Calculated properties

Calculations on interstitial H near the interface of amorphous HfO2 on amorphous SiO2 (2.5 Å into the amorphous SiO2 from interface 2, bonded to 1 O at charge +1, bonded to 1 Si at charge -1) with HISS (remark: one site in one model; includes a wider rearrangement of the stack; not converged with the cell's size; the same calculation in HSE06 missed its lab check) yield a transition level above valence band of amorphous HfO2 (+1/-1) of 4.30 eV. Calculations on near-interface oxygen vacancy in a-HfO2/a-Al2O3 (a-Al2O3 side, 4.2 Å from interface 2, site with 3 Al nearest neighbors) with DFT-r2SCAN (remark: one site in one model; a metastable level in HSE06; the same calculation in HSE06 missed its lab check) yield a transition level above valence band of amorphous HfO2 (+1/0) of 2.35 eV.